Simulation summary

formula & space group & case & method & lowest zone-centre optic mode frequency (negative when imaginary) [1/cm] \\
\hline
Ti₄Ta₄CrMo & P1̄ & (001) biaxial strain, ε = -2.4% & r2SCAN & 83.94 \\